DFT results

Task: estimate the PBEsol on r²SCAN geometries result for an extra Ag atom in hydrogenated amorphous silicon carbonitride (SiCN:H) with 21% H (charge -1, Fermi level at mid-gap, mean over cells' lowest sites) (remark: not checked against measurements; the glass is a bond-switching model; the guest binds to a flaw of the glass in some cells; the glass settled further in some cells).
Answer: solution energy with respect to elemental bulk Ag 1.38 eV and solution energy with a gas-phase Ag atom as reference -1.71 eV

Q: What does rev-vdW-DF2 give for an ordered monolayer of the carboxylic acid C19H38O2 (R-COOH → RCOO* + H*, R = octadecyl, H* on a surface anion) on bare tetragonal SrTiO3(001), TiO2-ended (4.95 molecules per nm², 3 per cell) (remark: this kind of calculation missed its lab check)?
A: The monolayer thickness (top atom of the uncoated surface to top atom of the molecules, excluding H) is 22.4 Å.

Task: estimate the rev-vdW-DF2//r²SCAN+rVV10 result for O2 adsorbed on fluorinated bixbyite Y2O3(111), with 9.3 F per nm² (coverage 0.52 per nm², intact) (remark: not checked against measurements; one of several forms of this termination).
Answer: adsorption energy, negative when adsorption is favourable -0.13 eV

Q: What does PBEsol ΔSCF on HSE06 geometries give for an O atom (bonded to 2 Si at 1.61 to 1.63 Å with an angle of 142°; 3.0 Å from the defect's centre; 1.3 Å into the amorphous SiO2 from the interface) at a Si dangling bond (backed by three O) (charge 0; spin moment 1 μB; 1.2 Å into the amorphous SiO2 from the interface) in a stack of SiO2/Si(111) (model 2) (remark: atoms' shifts narrowly missed their lab check; one small model of the interface; the mean of any spin-split line)?
A: The O 1s binding energy shift with respect to the same atom without the defect is -0.01 eV.

Q: What does RPBE//r²SCAN+rVV10 give for the reaction N-H* + Sn(iPr)(NMe2)3 → N-Sn(iPr)(NMe2)2* + HNMe2 (first ligand exchange) on β-Si3N4(0001) with 6.0 NH2 and 6.0 NH per nm² (1.50 nm² cell) (remark: r2SCAN+rVV10 missed its lab check on barriers; includes a rearrangement after desorption)?
A: The overall ΔE‡ including the desorption step (greatest rise from any state to any that follows it) is 2.15 eV.

Task: estimate the HSE06 (partly with r²SCAN force constants) + T-matrix and Boltzmann transport result for an interstitial iron atom (Fe_i) in BN (F-43m, cubic) (charge -1, 1 unpaired electron, no free-carrier scattering, 1e20 defects/cm³) (remark: the same calculation in r2SCAN missed its lab check on dopants that give free carriers; the defect's scattering is probably a little low; leaves out scattering by the defect's spin or reorientation; may not be converged in the phonon mesh; from a small supercell, whose images affect the defect strongly).
Answer: 200 K lattice thermal conductivity 375 W m⁻¹ K⁻¹, 400 K lattice thermal conductivity 217 W m⁻¹ K⁻¹ and 600 K lattice thermal conductivity 195 W m⁻¹ K⁻¹

Q: What does harmonic transition-state theory on optB88-vdW//rev-vdW-DF2 give for the reaction CH3CH2I* → CH2CH2I* + H* on Ru(0001) precovered with 5.9 Cl per nm² (1.02 nm² cell) (remark: the same calculation in rev-vdW-DF2 missed its lab check on clean surfaces' barriers; the barrier may be too high, as the path starts above the reactants' lowest state; any barrier to entering the layer is left out)?
A: The log₁₀ of the reaction probability per gas-surface collision at 300 °C, without blocking by the layer is -3.6.

Task: estimate the LAK on r²SCAN geometries result for heavily doped InSb (F-43m) with 3.12% substitution of In by Sc ([Sc] = 4.5×10²⁰ cm⁻³) (periodic array of neutral dopants, at the undoped r2SCAN+rVV10 lattice, no spin-orbit coupling) (remark: not checked against measurements).
Answer: number of free carriers each dopant contributes to the host bands 0.00

Task: estimate the PBEsol at r²SCAN's lattice result for Si on In's site next to Ti on In's site in bixbyite In2O3 (Ia-3) (charge +2, C1 symmetry, local vibrational mode: the highest of 5 found about its light atoms, mainly a stretch of O-Si) (remark: its lab check passed, but had no case like this).
Answer: harmonic vibrational frequency 757 cm-1

Q: What does DD-r²SCAN + one-dimensional multiphonon theory with HSE06 coupling give for zinc substituting for titanium (Zn_Ti) in anatase TiO2 (I41/amd, tetragonal) (net spin 2 μB at charge +2 and 1 μB at charge +1) (remark: the same atoms are lower as another defect; from an extrapolated curve; other routes probably dominate; such values missed their lab check badly, and real capture can be far faster)?
A: The electron capture cross section by direct multiphonon emission at 300 K for the defect in charge state +2 is 4.2e-22 cm².

Q: What does r²SCAN-D4//ωB97X-D3(BJ) give for the gas-phase reaction AlCl3 + HBr → AlBrCl2 + HCl?
A: The molar reaction enthalpy ΔrH at T = 298 K is 2.4 kJ/mol.

Q: What does r²SCAN give for AlAs (F-43m) with Si on 3.12% of the Al sites (6.8×10²⁰ cm⁻³) (periodic array of neutral dopants, at the undoped r2SCAN lattice, no spin-orbit coupling) (remark: not checked against measurements)?
A: The number of free electrons per dopant atom is 1.